DFT results

r2SCAN+rVV10 with HSE06 band edges predicts that R-3m NaTmS2(10-14) on Fm-3m CaS(100) (remark: 4f levels left out) has a valence band lineup (NaTmS2 measured from CaS) of -0.0255 eV and a conduction band lineup (NaTmS2 measured from CaS) of -0.254 eV.
r2SCAN+rVV10 gives a film of tetragonal Nb3Si(100) on cubic La(100) a W_sep of 2.89 J m⁻², a shortest distance across the interface of 3.01 angstrom and a work function difference (Nb3Si minus La) of 0.775 eV.